Simulation summary

Within HSE06, C14H8S4 (space group Cc) is found to have a computed electronic band gap of 2.83 eV. MgMn2S4 (space group P2/m) was studied in r2SCAN, where its E_hull equals 77 meV atom⁻¹, its cohesive energy equals 3.91 eV per atom and its ρ_calc equals 3.34 g/cm3. C11H12N2O2 (space group P-1) was studied in r2SCAN+rVV10, where its electron occupation of the 2p subshell per carbon atom equals 2.8, its occupied C 2p band centre relative to the VBM equals -4.56 eV, its electron occupation of the 1s subshell per hydrogen atom equals 0.7, its occupied H 1s band centre relative to the VBM equals -5.05 eV, its electron occupation of the 2p subshell per oxygen atom equals 4.4 and its occupied O 2p band centre relative to the VBM equals -4.33 eV. Within r2SCAN, SrPd2Sn (space group R-3m) is found to have an electron occupation of the 4d subshell per palladium atom of 9.5, an EF-referenced center of mass of the occupied Pd 4d partial DOS of -3.00 eV, an electron occupation of the 5s subshell per tin atom of 1.5, an EF-referenced center of mass of the occupied Sn 5s partial DOS of -7.81 eV, an electron occupation of the 5p subshell per tin atom of 3.1 and an EF-referenced center of mass of the occupied Sn 5p partial DOS of -2.78 eV. Within r2SCAN+rVV10, MgPuCl6 (space group C2/m) is found to have a heat of formation of -2.14 eV per atom. Within r2SCAN+rVV10, PtNb8Se20 (space group C2/m) is found to have a density of states at the Fermi level of 0.24 per eV per atom. antiperovskite Ho3InN was studied in r2SCAN, where its mean imaginary part of the interband dielectric function from 800 to 2500 nm equals 3.4. La2Cu3Ga (space group Fmmm) was studied in r2SCAN, where its electron occupation of the 5d subshell per lanthanum atom equals 2.2, its EF-referenced center of mass of the occupied La 5d partial DOS equals -2.17 eV, its electron occupation of the 4f subshell per lanthanum atom equals 0.2, its EF-referenced center of mass of the occupied La 4f partial DOS equals -1.62 eV, its electron occupation of the 3d subshell per copper atom equals 9.7 and its EF-referenced center of mass of the occupied Cu 3d partial DOS equals -3.16 eV. LiHF (space group Fmmm) was studied in r2SCAN with spin–orbit coupling, where its spin-orbit-induced spin splitting in the valence band equals 0.00 meV, its valence-band spin-splitting coefficient α equals 0.00 eV Å, its energy separation of the spin-split conduction bands equals 0.00 meV and its spin-splitting parameter α of the conduction band equals 0.00 eV Å. Within r2SCAN, CaIrZnIn (space group Cmc2_1) is found to have a heat of formation of -0.45 eV per atom. Cs2KNp3S8 (space group R3m) was studied in r2SCAN+rVV10, where its Np–S nearest-neighbor distance equals 2.63 Å, its K–S nearest-neighbor distance equals 3.08 Å and its Cs–S nearest-neighbor distance equals 3.28 Å. Y2IrSn (space group P4/mmm) was studied in r2SCAN, where its Drude plasma frequency equals 4.91 eV, its root-mean-square Fermi velocity equals 5.78 ×10⁵ m/s, its ρλ equals 13.0 ×10⁻¹⁶ Ω m², its minimum plasma energy ħω_p equals 4.33 eV, its highest plasma frequency ωp in any direction equals 5.17 eV and its resistivity × MFP along the best axis equals 11.5 ×10⁻¹⁶ Ω m².